crystal & symmetry & system & method & result \\
\hline
Y4GeBiSe2 & Imma & at 1.5 GPa & r2SCAN & average DOS within approximately ±0.4 eV of the Fermi level 0.264 states/eV per atom \\
LiVSe$_{2}$ & R3m, rhombohedral & (0001) in-plane biaxial strain of -0.75% & HSE06 & strain component in the direction normal to (0001) 0.387 % \\